Within PBEsol, Ga substituting for Mn in MgMnSeTe [Pm] (1 in 8) (remark: doubtful: the moment doesn't fit the electron count, so bands are partly filled on this k-mesh) is found to have a net spin moment of the cell of 5.168 μB and a largest spin moment on one atom of 4.162 μB. Within LDA, Ga(Cd) (site 5 of 6) in Cd3S2Se [P3m1] (1 of 18 replaced) (remark: doubtful: the moment doesn't fit the electron count, so bands are partly filled on this k-mesh) is found to have a net spin moment of the cell of 0.556 μB and a largest spin moment on one atom of 0.099 μB.